First-principles data

Pd monomer at an A step (square microfacet) on Cu(111)
functional: transition-state theory on PBEsol with r2SCAN+rVV10's prefactor
remark: the same calculation in r2SCAN+rVV10 missed its lab check on barriers
hopping rate per path for step descent at 25 °C: 0.010 s⁻¹
hopping rate per path for step descent at 100 °C: 7.4 s⁻¹
hopping rate per path for step descent at 250 °C: 14000 s⁻¹
hopping rate per path for step descent at 400 °C: 890000 s⁻¹

single titanium adatom at the B-type step edge, with its triangular microfacet, on hafnium (0001)
functional: transition-state theory on PBEsol
remark: the same calculation in r2SCAN+rVV10 missed its lab check on barriers; functionals disagree on its spin
hopping rate per path for step descent at 25 °C: 1e-08 s⁻¹
hopping rate per path for step descent at 100 °C: 0.00011 s⁻¹
hopping rate per path for step descent at 250 °C: 4.9 s⁻¹
hopping rate per path for step descent at 400 °C: 1800 s⁻¹

single Cu adatom at a close-packed step on vicinal Pt(100)
functional: transition-state theory on PBEsol with r2SCAN+rVV10's prefactor
remark: the same calculation in r2SCAN+rVV10 missed its lab check on barriers
hopping rate per path for step descent at 25 °C: 0.0014 s⁻¹
hopping rate per path for step descent at 100 °C: 1.7 s⁻¹
hopping rate per path for step descent at 250 °C: 6100 s⁻¹
hopping rate per path for step descent at 400 °C: 560000 s⁻¹

single Fe adatom at a close-packed step on vicinal Ir(100)
functional: transition-state theory on PBEsol with r2SCAN+rVV10's prefactor
remark: the same calculation in r2SCAN+rVV10 missed its lab check on barriers
hopping rate per path for step descent at 25 °C: 9.4e-11 s⁻¹
hopping rate per path for step descent at 100 °C: 3.4e-06 s⁻¹
hopping rate per path for step descent at 250 °C: 0.52 s⁻¹
hopping rate per path for step descent at 400 °C: 400 s⁻¹